Calculated properties

monoclinic La₂GaCu₃O₆ [#12]
functional: vdW-DF-cx
remark: doubtful: the cell and its end members may not have kept one structure
mixing energy relative to LaCuO₂ and GaCuO₂ in the R-3m structure: 97.14 meV per atom

monoclinic LaGa₂Cu₃O₆ [#12]
functional: vdW-DF-cx
remark: doubtful: the cell and its end members may not have kept one structure
mixing energy relative to LaCuO₂ and GaCuO₂ in the R-3m structure: 87.91 meV per atom